First-principles data

baddeleyite (zirconium oxide), Cl substituting for O next to Sc substituting for Zr, charge +2, on the O site with 3 Zr at 2.05 to 2.16 Å, atom: Sc with 6 O at 2.00 to 2.34 Å and 1 Cl at 2.45 Å, part of the defect
functional: r²SCAN
Bader charge of Sc (ground state): 2.04 e

the reaction Mo(C6H6)* → Mo(cyclo[CCHCHCHCHCH])* + H* on Si-terminated Mo5Si3(110)
functional: r2SCAN+rVV10//rev-vdW-DF2
remark: this method puts whole depositions too far uphill
reaction energy (each species adsorbed separately): 0.72 eV

pristine GaN(10-10), surface Ga atom (bonded to 3 N, and to O of the adsorbate; 0.1 Å below the adsorbate-free surface's top heavy atom) beside intact adsorbed H2O2, surface concentration Γ = 1.01 nm⁻²
functional: HSE06 ΔSCF on r2SCAN+rVV10 geometries
remark: its lab check passed, but had no case like this; its calibration, in a metal, may not carry over; at best metastable, as a reacted form is lower
core-level Ga 2p3/2 binding energy (from the vacuum level of the adsorbate-free surface, calibrated to one measured line): 1122.04 eV

In-Ga-Zn oxide (amorphous, 3:1:1 metal atomic ratio), O atom (bonded to 1 In, 1 Ga and 2 Zn; to 1 In, 1 Ga and 1 Zn without the defect; 3.17 Å from the defect) at an O vacancy holding two H (charge +2; as one H on metal and a hydroxyl; the missing O was bonded to 2 In and 1 Ga; nearest metals Ga at 1.7 Å, In at 2.3 Å, In at 2.9 Å, In at 3.3 Å and Zn at 3.4 Å)
functional: HSE06 on r2SCAN geometries
remark: such values missed their lab check; a learned potential made the glass; includes a lasting rearrangement of the glass
quadrupole coupling C_Q of ¹⁷O: -4.36 MHz

amorphous gallium zinc oxide with an atomic Ga:Zn ratio of 1:2, O atom (bonded to 4 Zn; 3.17 Å from the defect) at an O vacancy holding two H (charge 0; as two H on metals; the missing O was bonded to 1 Ga and 3 Zn; nearest metals Ga at 1.7 Å, Zn at 2.2 Å, Zn at 2.4 Å, Zn at 2.5 Å and Zn at 3.3 Å)
functional: HSE06 on r2SCAN geometries
remark: such values missed their lab check; a learned potential made the glass; includes a lasting rearrangement of the glass
quadrupole coupling C_Q of ¹⁷O: -2.07 MHz

hexagonal La2O3 (P-3m1), Zr on La's site next to a vacancy of La, in its lowest form at each charge
functional: r²SCAN
remark: not checked against measurements
lowest principal value of the elastic dipole (positive if it expands the crystal) (charge -2, Fermi level at the valence band top): -2.3 eV
middle principal value of the elastic dipole (positive if it expands the crystal) (charge -2, Fermi level at the valence band top): 2.5 eV
highest principal value of the elastic dipole (positive if it expands the crystal) (charge -2, Fermi level at the valence band top): 4.8 eV

bare rutile GeO2(110), ordered monolayer of the alcohol C4H10O (R-OH → RO* + H*, R = butyl, H* on a surface anion), 4.2 molecules per square nanometre, with 3 in the computational cell
functional: rev-vdW-DF2
remark: sensitive to the slab's thickness; protons moved, so the layer isn't quite the equation's product
number of gauche bonds in the tails: 0 per cell
mean number of bonds to the surface: 1 per molecule
mean bond length from the molecule's O to the surface's Ge: 1.93 Å

O impurity diffusion in bulk bcc-Ta
functional: RPBE
remark: the same calculation in r2SCAN missed its lab check
activation energy including any defect formation: 0.89 eV

indium interstitial in amorphous W4N, largest-void insertion with ionic relaxation, mean of the per-site values
functional: RPBE on r2SCAN geometries
remark: not checked against measurements; a learned potential made the glass; an estimate, as the glass settled further at some sites
solution energy (against bulk In): 1.85 eV

isolated slab with 6 metal-atom layers built from bulk P21/c Hf0.5Zr0.5O2 in the (111) orientation, Hf and Zr in alternate planes, bare, doped with 1 Ge for Hf per 49 Å² cell, dopants in the outermost cation layer
functional: r2SCAN on r2SCAN+rVV10 geometries
remark: the same calculation in r2SCAN+rVV10 missed its lab check; includes a lasting rearrangement of the host
segregation energy from the film's middle (negative if favorable): -0.918 eV per Ge

beta-Ga2O3 (C2/m), interstitial C, charge +1, spin 1/2, about C1 symmetry, nucleus: O with 1 C at 1.34 Å and 2 Ga at 1.93 to 2.05 Å, 1.34 Å from the atom with the most spin
functional: r2SCAN on HSE06 geometries
remark: this charge is never the stable one
net spin on the atom (in its Voronoi cell): 0.073 electrons

t-phase ZrO2 (space group P42/nmc) with 3.12 cation% Ge and 3.12 cation% Ce, fully relaxed, single Zr30GeCeO64 SQS
functional: r²SCAN
remark: the same calculation in r2SCAN+rVV10 missed its lab check
energy relative to the polar Pca21 phase: -5.2 meV per formula unit

gallium(III) antimonide-I, diffusion of Ga-site B via Ga vacancies, path: the lowest for long-range travel, charge -3
functional: r²SCAN
remark: not checked against measurements
migration barrier at a hydrostatic volume change of -1.5%: 2.595 eV
migration barrier at a hydrostatic volume change of +1.5%: 2.586 eV
migration barrier at -2% biaxial strain in the (001) plane in the most favourable orientation: 2.499 eV
migration barrier at -1% strain under uniaxial stress along [110] in the most favourable orientation: 2.521 eV
migration barrier at +1% strain under uniaxial stress along [110] in the most favourable orientation: 2.573 eV

disilicon dinitride oxide (Si2N2O), Si PKA, sinoite structure with axes ordered c < b < a, struck atom with 3 N and 1 O neighbours, 200-atom supercell at 0 K, kicked along [0.4 -1 0.14], 32° from pointing at a bonded neighbour, on a path that misses the Si atom 3.0 Å ahead by 0.5 Å
functional: r2SCAN molecular dynamics
remark: not checked against measurements
energy stored in the relaxed damage (after a recoil of 56.3 eV): 4.91 eV
energy stored in the relaxed damage (after a recoil of 61.6 eV): 15.74 eV

bare W(110), ordered monolayer of the carboxylic acid C12H24O2 (R-COOH → RCOO* + ½ H2, R = undecyl)
functional: r2SCAN+rVV10 on rev-vdW-DF2 geometries
remark: not checked against measurements; a small difference, which magnifies errors; at one density or more, a carboxylate has bent over, and binds through its carbon too
reaction energy per added molecule (on going from 3.54 to 4.04 per nm², negative if favourable): -2.1 eV

CoH(PF3)4 adsorbed on Co/Si-terminated CoSi(100) precovered with 5.1 CH3 per nm², 1.56 nm² cell
functional: optB88-vdW//rev-vdW-DF2
remark: the same calculation in rev-vdW-DF2 missed its lab check on clean surfaces; it may split as it lands
adsorption energy (negative if bound): -0.64 eV
change in adsorption energy from the clean surface (positive if weaker): 0.31 eV

reaction Ru(acac)3* → Ru(CH3C(O)CC(CH3)O)(acac)2* + H* on Al-terminated RuAl(100) precovered with 11.2 H per nm², 1.61 nm² cell, acac: acetylacetonate
functional: harmonic transition-state theory on optB88-vdW//rev-vdW-DF2
remark: the same calculation in rev-vdW-DF2 missed its lab check on clean surfaces' barriers; the barrier may be far too high, as the path may not begin at the reactant's lowest pose; any barrier to entering the layer is left out; may be too fast, as any rise to the separated fragments isn't counted
log10 of the reaction probability per collision from the gas (300 °C, if the layer doesn't block it): 0.0

amorphous indium gallium oxide with an atomic In:Ga ratio of 2:1, Ga atom (bonded to 4 O; to 5 O without the defect; 2.46 Å from the defect) at an O vacancy holding one H (charge +1; as H on metal; the missing O was bonded to 1 In and 2 Ga; nearest metals Ga at 1.9 Å, Ga at 2.5 Å, In at 2.6 Å, In at 2.9 Å and Ga at 3.6 Å)
functional: r²SCAN
remark: not checked against measurements; a learned potential made the glass; without the cell's charged background, about 0.2 eV higher per unit of positive charge; with the core hole its sign may differ
initial-state Ga 1s binding-energy shift (relative to its element's mean in the defect-free film): 0.12 eV
initial-state Ga 1s binding-energy shift (relative to the same atom without the defect): 0.14 eV

quartz (silicon(IV) oxide) (P3221, No. 154), C substituting for Si next to S substituting for O, charge state +1, total spin 1/2, approximate point group C1
functional: r2SCAN on HSE06 geometries
net spin on all the C atoms: 0.00 electrons
net spin on all the O atoms: 0.14 electrons
net spin on all the S atoms: 0.87 electrons
net spin on all the Si atoms: 0.00 electrons

bare 4H-SiC (11-20) slab, etch step CHF3(g) → CF2 (on 1 C and 1 Si) + F (on 1 Si) + H (on 1 C) (CHF3 breaking its C-F bond), surface unit cell of 1.07 nm²
functional: r2SCAN+rVV10
remark: not checked against measurements; other bonds change too
activation barrier (from the adsorbed state): 0.18 eV
transition-state energy (relative to the separated reactants): -0.28 eV
reverse barrier: 2.94 eV
overall barrier (largest rise from any state to a later one): 0.18 eV

amorphous In-Ga-Zn oxide (In:Ga:Zn = 2:1:1), O atom (bonded to 1 In, 1 Ga and 2 Zn; 3.90 Å from the defect) at interstitial H (charge -1; as a hydroxyl; nearest metals Zn at 2.6 Å, Ga at 2.7 Å, In at 2.7 Å, In at 2.7 Å and Zn at 3.1 Å)
functional: HSE06 on r2SCAN geometries
remark: such values missed their lab check; a learned potential made the glass; it may ionize in a larger cell; metals trap two of the electrons, and in HSE06 such forms are almost never as stable as charge +1; the sign means little, as η is near 1
quadrupole coupling C_Q of ¹⁷O: 3.52 MHz

carbon-doped oxide (SiCOH) with one CH3 per Si (amorphous Si22C22O33H66 model), reaction Si-CH3 + CH3OH → Si-OCH3 + CH4 of one molecule with one Si-CH3 bond, one representative site, d(Si–C) = 1.86 Å, attacked Si bound to 2 O + 2 C, leaving C to 3 H + 1 Si, ∠Si–C–X = 110°, 111°, 112°
functional: r2SCAN+rVV10
remark: the glass is a bond-switching model
zero-point correction to the energy of the molecule beside the bond before it reacts (relative to the free gas and the empty glass): 0.06 eV
zero-point correction to the transition-state energy (relative to the free gas and the empty glass): -0.06 eV
zero-point correction to the reaction energy (from the free gas and the empty glass, with the by-product removed to the gas): -0.02 eV

H2O(ads) on Ir(111) precovered with cyclopentadienyl (Cp) groups at 1.9 per nm², 1.61 nm² surface supercell
functional: r2SCAN+rVV10//rev-vdW-DF2
remark: the same calculation in rev-vdW-DF2 missed its lab check on clean surfaces; the layer rearranges into a lower form than its reference
adsorption energy (negative if bound): -0.53 eV

fluorinated bixbyite Y2O3(111) with 3.1 F/nm², reaction Y(OCH3)2* + F* + Si(CH3)3(OCH3)(g) → Y(OCH3)3* + SiF(CH3)3(g) at a top Y atom (originally bonded to 3 O and 3 F), surface unit cell of 1.94 nm²
functional: r2SCAN+rVV10
remark: not checked against measurements
reaction energy of the ligand's uptake: 0.04 eV